First-principles data

GFN1-xTB (tight binding) run on rocksalt SiC finished: shear modulus (Hill average) = 203.2 GPa, Young's modulus (Hill average) = 475.2 GPa, elastic constant C11 = 448.3 GPa, elastic constant C12 = 134.9 GPa, elastic constant C44 = 241.8 GPa [experiment: SiC (6H, P63mc): shear modulus 194 GPa (ceramic, representative of fully dense polycrystal), Young's modulus 450 GPa (approximate value)]
DFT (r2SCAN) run on orthorhombic Ti2HfCN2 (Immm, #71), (010) facet, 8.8 Å thick finished: work function = 2.85 eV
DFT (PBE) run on rhombohedral Zn2SeTe (R3m, #160), (11-20) facet, 6.3 Å thick finished: electron affinity = 3.72 eV
r²SCAN+rVV10 run on tetragonal lanthanum iron silicide LaFeSi (P4/nmm, #129), (100) facet, 10.1 Å thick finished: computed band gap = 0.00 eV
DFT (r2SCAN) run on Al3V3C4O4 (Pm), F substituting for O (next to 3 V), 12.5% F finished: density of states within about 0.4 eV of the Fermi level = 0.205 states/eV per atom, spin polarisation near the Fermi level = 65.49 %, net spin moment of the cell = 6.122 μB, largest spin moment on one atom = 1.304 μB
optB88-vdW run on CoSi2, (110) film, about 9 Å thick finished: density of states within about 0.2 eV of the Fermi level = 0.540 states/eV per atom
r²SCAN+D3(BJ) run on hexagonal scandium gallium carbide ScGa3C3 (P-6m2, #187), (11-20) facet, 5.1 Å thick (remark: doubtful: it includes the strain energy of another functional's geometry) finished: surface energy = 0.96 J/m2
DFT (r2SCAN) run on tetragonal hafnium zirconium sulfide HfZrS4 (I-4m2, #119), (100) facet, 5.1 Å thick finished: surface energy = 0.30 J/m2
DFT (PBE) run on L12 VIr3, (111) facet, 6.6 Å thick finished: density of states within about 0.2 eV of the Fermi level = 0.996 states/eV per atom
MACE-MPA-0 (machine-learned potential) run on trigonal copper indium aluminum oxide Cu2InAlO4 (P-3m1, #164) finished: formation energy = -1.64 eV/atom
DFT-LDA run on HfTi2NiSi4 (Pm) (remark: doubtful: it includes the strain energy of another functional's geometry) finished: energy of mixing from Ti3NiSi4 and Hf3NiSi4 in the Pm structure = 36.38 meV/atom
r²SCAN+rVV10 run on monoclinic In6Se5S (Cm, #8) finished: computed smallest direct gap = 0.761 eV
DFT (PBEsol) run on GaBi, (110) film, about 13 Å thick, with As for the outermost Bi finished: computed band gap = 0.00 eV
revPBE run on hexagonal Ta3CN2 (P-6m2, #187), neutral interstitial hydrogen atom (H_i), vs. pure elements, 24 atoms/cell (remark: doubtful: it includes the strain energy of another functional's geometry) finished: formation energy = 0.04 eV
DFT (PBEsol) run on tetragonal Zn5Se4Te (I-4m2, #119), (100) facet, 8.1 Å thick finished: mean distance to the nearest neighbour = 2.416 Å, distance between the film's outermost nuclei = 6.975 Å, shortest distance between two atoms = 2.379 Å
vdW-DF2 run on 2H-WTe2 (remark: doubtful) finished: electron effective mass = 0.47 m_e
SevenNet-0 (machine-learned potential) run on monoclinic indium scandium aluminum oxide InScAl2O6 (Cm, #8) finished: volume = 11.9 Å³/atom
MS2 run on willemite-II Si3N4 (I-43d, #220), neutral nitrogen vacancy (V_N), simulation box of 28 atoms finished: net spin moment of the cell = 1 μB, largest spin moment on one atom = 0.099 μB
LAK run on hexagonal MgMn6Al2GaAs3 (P-6m2, #187) (remark: doubtful: it includes the strain energy of another functional's geometry) finished: energy of mixing from MgMn6Ga3As3 and MgMn6Al3As3 in the P-6m2 structure = 4.628 meV/atom
r²SCAN+rVV10 run on monoclinic Si3Ge3N8 (C2, #5) (remark: doubtful) finished: hole mass (harmonic mean over directions) = 1.380 m_e
DFT (PBE) run on trigonal Ga3AsSb2 (P3m1, #156), cadmium-for-gallium substitution (Cd_Ga) (next to 1 As and 3 Sb), 1 out of 12 finished: lattice constant a = 4.287 Å, lattice constant c = 10.65 Å, mean distance from the doped site to its 4 nearest neighbours = 2.730 Å, change in volume per atom = 1.147 %
rev-vdW-DF2 run on trigonal ScGe2SbTe5 (P3m1, #156), neutral germanium-on-tellurium antisite defect (Ge_Te) (next to 6 Ge), vs. pure elements, 36 atoms/cell finished: formation energy = 1.62 eV
DFT (r2SCAN) run on monoclinic hafnium tin oxide HfSnO4 (C2/m, #12), (100) facet, 5.3 Å thick finished: surface energy = 1.39 J/m2
DFT (PBEsol) run on monoclinic Cs2BiSbO4 (C2, #5), nitrogen-for-oxygen substitution (N_O) (next to 1 Sb), x_N = 12.5% finished: net spin moment of the cell = 1 μB, largest spin moment on one atom = 0.274 μB